r²SCAN+rVV10 run on single Pd atom adsorbed on monolayer MoTe2 finished: nearest-neighbour distance to Te at the saddle point for the most facile hop = 2.55 angstrom, height above the topmost atom of the clean surface at the saddle point of the lowest-barrier hop = 1.80 angstrom, atoms-in-molecules (AIM) charge at the saddle point of the minimum-barrier hop = -0.10 e, unsigned Hirshfeld spin moment of the adatom in the transition state for the easiest hop = 0.00 Bohr magnetons